| Formula | Symmetry | Case | Method | Result |
|---|---|---|---|---|
| BaAl2Sb2O7 | R32, No. 155 | - | r2SCAN+rVV10 | change of the mean refractive index with pressure 10.02 10⁻³ per GPa; largest stress-optic coefficient 11.8 per TPa; largest acousto-optic figure of merit for longitudinal sound 6.61 10⁻¹⁵ s³/kg; largest Brillouin figure n⁷p²/ρv 218.9 10⁻⁹ m² s/kg |
| Ti5Ge2N8 | R-3m, No. 166 | - | r2SCAN meta-GGA | volume 10.4 Å³/atom |
| SrNb2Si4O14 | Pc | - | at 0 K, r2SCAN | largest clamped Pockels coefficient r 16.91 pm/V; clamped n³r in the best direction 96.4 pm/V; largest clamped n³r over the permittivity along the field 10.07 pm/V |
| MgCu2Sn | P63/mmc | (10-12) surface | r2SCAN meta-GGA | work function 3.86 eV |
| CsSrAsSe4 | Pnma, No. 62 | - | HSE06 hybrid DFT | calculated least direct gap 2.16 eV |
| Ba2SrMgTe2S3 | P21/m | (10-1) surface | r2SCAN+rVV10 | surface energy 0.41 J/m2 |
| Sm2Zn(SO4)2(TeO3)2 | P-1, No. 2 | - | r2SCAN meta-GGA | highest vibration at Γ, without the longitudinal shift 1168 cm⁻¹; strongest Raman line between 120 and 400 cm⁻¹ 183 cm⁻¹; scattering efficiency of the strongest Raman line between 120 and 400 cm⁻¹ 42.3 10⁻⁹ per cm and steradian; share of the strongest Raman line between 120 and 400 cm⁻¹ in the spectrum's area 6 %; scattering efficiency of all the Raman lines between 120 and 400 cm⁻¹, longitudinal ones aside 128.2 10⁻⁹ per cm and steradian |
| MnFe3Si4 | R3, No. 146 | - | r2SCAN meta-GGA | formation energy -0.28 eV/atom |
| Ge2Te3 | P1, No. 1 | - | r2SCAN's bands fitted to HSE06's (with spin-orbit coupling) | band gap of the bands used, in HSE06 with spin-orbit coupling 1.52 eV |
| La4NdRu4As2P2O6 | I4/mmm, No. 139 | - | DFT (PBEsol) | phonon-limited resistivity at 300 K along the best direction 21.21 μΩ cm; ratio of the highest to the lowest resistivity by direction 527.11; phonon-limited resistivity at 77 K by Ziman's formula 4.07 μΩ cm; rise of the phonon-limited resistivity with temperature at 300 K 0.386 % per K; Drude lifetime of the electrons at 300 K 23.0 fs; plasma energy in PBEsol 2.59 eV |
| Mo2Tc | P-3m1, No. 164 | - | r2SCAN meta-GGA | formation energy 0.06 eV/atom |
| TiMo2C2 | R-3m, No. 166 | - | r2SCAN meta-GGA | logarithmic mean energy of the phonons that couple in r2SCAN 26.9 meV; London penetration depth without defects in r2SCAN 44 nm; coherence length without defects in r2SCAN 29 nm; spread of the superconducting gap over the Fermi surface in r2SCAN 36 %; product of λ and the phonons' mean square energy in r2SCAN 1397 meV²; thermodynamic critical field at 0 K 195 mT |